DFT results

According to HSE06 hybrid DFT, KAsP2O7 in P21/c, No. 14 has a calculated E_g of 6.66 eV.